1. titanium disilicide in Fddd, Fᵢ defect, a < b < c axis setting: RPBE (remark: not checked against measurements; a host atom left its site as it relaxed) defect formation energy relative to the lowest-energy F site at the Ti-rich limit where a native defect becomes spontaneous 1.32 eV, defect formation energy relative to the lowest-energy F site at the Si-rich limit where a native defect becomes spontaneous 1.34 eV, formation energy relative to the most stable F site, at the midpoint of the chemical potential range 0.48 eV